Simulation summary

ScCo3Al2 (P4/mmm)
functional: r2SCAN+rVV10
volume per atom: 12.3 A^3/atom

Sc3Ag2Zn (P4/mmm), on the lattice of Sc3Ni2Zn
functional: DFT-LDA
computed band-gap energy: 0.00 eV

K3F2Cl (No. 71)
functional: DFT (PBEsol)
mean high-frequency relative permittivity: 2.142
direction-averaged n(0): 1.464

CdZn3Se3Te (P3m1), +1.5% uniaxial strain along [11-20]
functional: r2SCAN meta-GGA
strain averaged over the two transverse directions: -0.443 %